Computed values

Formula  Space group  Functional  Result
Cs₂TiF₅  Pmmm  r2SCAN+U shifted to the HSE06 gap  real part of the refractive index for E ∥ a at 589 nm 1.46; n (E ∥ b, λ = 589 nm) 1.48; refractive index at 589 nm for light polarized along c 1.48
Sr₂Ca₃Si₇  P-62m  r2SCAN  wavelength of the dip in R(λ) 670 nm; reflectivity at the dip 34 %
TiNb₂Ga₂  P4/mbm  r2SCAN  average Bader volume of Ti 12.3 Å^3; average Bader volume of Nb 17.4 Å^3; average Bader volume of Ga 17.9 Å^3
NH₄Li(NH₃)₄PNH₂S₃·NH₃  P-1  r2SCAN+rVV10  elastic stiffness constant C45 -0.7 GPa; elastic stiffness constant C46 -1.1 GPa; elastic stiffness constant C56 2.7 GPa
La4Ce3NdN8  R-3m  r2SCAN  mean atomic volume 17.4 A^3/atom
ZnAlPSe  R3m  r2SCAN + spin-orbit coupling  valence-band split-off energy 0.21 eV; spin-orbit-induced spin splitting in the valence band 0.00 meV; conduction band spin-splitting energy 0.00 meV
La3Ag4Si2  C2/m  r2SCAN  bandwidth of hyperbolic dispersion 0.00 eV; average imaginary part of the interband relative permittivity (800–2500 nm) 28
Rb₂NaNbS₄  P-1  r2SCAN+rVV10  elastic stiffness constant C45 -1.1 GPa; elastic stiffness constant C46 -1.6 GPa; elastic stiffness constant C56 0.0 GPa